Computed values

Formula & Case & Method & Remark & Result \\
\hline
Si$_2$H$_6$* → SiH$_3$SiH$_2$* + H* on Si-terminated TiSi(210) (b < c < a) & - & harmonic transition-state theory on RPBE//rev-vdW-DF2 & an adsorbate has partly split; the barrier may be far too high, as the path may not begin at the reactant's lowest pose; no saddle, as the path falls straight to the products & log10 k$_{fwd}$ (s⁻¹) at 400 °C 10.4 \\
reaction Co(CH$_3$N(CH$_2$)CH$_2$CH$_2$N(CH$_3$)CH$_3$)* → Co* + CH$_3$N(CH$_2$)CH$_2$CH$_2$N(CH$_3$)CH$_3$* on Co/Si-terminated CoSi$_2$(110) & - & harmonic transition-state theory on rev-vdW-DF2 & this method missed its lab check on barriers; an earlier saddle may be higher & log10 k$_{fwd}$ (s⁻¹) at 200 °C 7.8; log10 k$_{fwd}$ (s⁻¹) at 300 °C 8.7; log10 k$_{fwd}$ (s⁻¹) at 400 °C 9.3; 300 °C reverse rate constant per site at unit coverages, log10(k/s⁻¹) 4.1 \\
the reaction CH2C(O)CCHCHC* → CHC(O)CCHCHC* + H* on Pt(111) & - & harmonic transition-state theory on optB88-vdW//rev-vdW-DF2 & the same calculation in rev-vdW-DF2 missed its lab check on barriers & log10 k$_{fwd}$ (s⁻¹) at 200 °C 7.2; log10 k$_{fwd}$ (s⁻¹) at 300 °C 8.2; log10 k$_{fwd}$ (s⁻¹) at 400 °C 9.0; 300 °C reverse rate constant per site at unit coverages, log10(k/s⁻¹) 6.6 \\
HCOOH* → COOH* + H* on Mo(110) already carrying 1.8 × 10¹⁴ CH$_2$CHCHCH$_2$/cm² & slab cell with a surface area of 1.12 nm² & harmonic transition-state theory on RPBE//rev-vdW-DF2 & the layer has a lower arrangement that the search missed; the barrier may be too high, as the path starts above the reactants' lowest state & log10 k$_{fwd}$ (s⁻¹) at 200 °C 12.7; log10 k$_{fwd}$ (s⁻¹) at 300 °C 12.9; log10 k$_{fwd}$ (s⁻¹) at 400 °C 13.0; 300 °C reverse rate constant per site at unit coverages, log10(k/s⁻¹) 5.6 \\
reaction Ni(CH2CHCH2)(Cp)* → Ni(Cp)* + CH2CHCH2* on Al/Ni-terminated NiAl(110) precovered with 12.8 Al per nm² & slab cell with a surface area of 0.94 nm² & harmonic transition-state theory on optB88-vdW//rev-vdW-DF2 & the same calculation in rev-vdW-DF2 missed its lab check on clean surfaces' barriers; the surface itself rearranges; the barrier may be far too high, as the path may not begin at the reactant's lowest pose; may be too fast, as any rise to the separated fragments isn't counted & log10 k$_{fwd}$ (s⁻¹) at 200 °C -3.0; log10 k$_{fwd}$ (s⁻¹) at 300 °C -0.1; log10 k$_{fwd}$ (s⁻¹) at 400 °C 1.9 \\
reaction Cu(dmap)2* → Cu(CH3N(CH2)CH2CH(CH3)O)(dmap)* + H* on Al/Cu-terminated θ-CuAl2(101) & dmap: 1-dimethylamino-2-propoxide & harmonic transition-state theory on rev-vdW-DF2 & this method missed its lab check on barriers; a bond is so stretched that an adsorbate may be little more than its pieces; it probably has a faster way to split & log10 k$_{fwd}$ (s⁻¹) at 200 °C -7.7; log10 k$_{fwd}$ (s⁻¹) at 300 °C -4.2; log10 k$_{fwd}$ (s⁻¹) at 400 °C -1.8 \\
dissociation of adsorbed cyclo[C(CC)CCHCHCH] into cyclo[C(CC)CCCHCH]* and H* on Al/Ru-terminated RuAl(110) & - & harmonic transition-state theory on rev-vdW-DF2 & this method missed its lab check on barriers & log10 k$_{fwd}$ (s⁻¹) at 200 °C 4.7; log10 k$_{fwd}$ (s⁻¹) at 300 °C 6.2; log10 k$_{fwd}$ (s⁻¹) at 400 °C 7.3; 300 °C reverse rate constant per site at unit coverages, log10(k/s⁻¹) 5.7 \\
SiH$_3$Cl(ads) → SiH$_3$(ads) + Cl(ads) on Si-terminated tetragonal MoSi$_2$(112), (CH$_3$)$_3$CN-precovered at 2.4 nm⁻² & slab cell with a surface area of 1.65 nm² & harmonic transition-state theory on optB88-vdW//rev-vdW-DF2 & the same calculation in rev-vdW-DF2 missed its lab check on clean surfaces' barriers; the barrier may be too low, as DFT didn't follow the whole path & log10 k$_{fwd}$ (s⁻¹) at 200 °C -1.0; log10 k$_{fwd}$ (s⁻¹) at 300 °C 1.4; log10 k$_{fwd}$ (s⁻¹) at 400 °C 3.1; 300 °C reverse rate constant per site at unit coverages, log10(k/s⁻¹) -4.0; log10(reaction probability per collision from the gas) at 300 °C, site blocking by the layer ignored -10.0 \\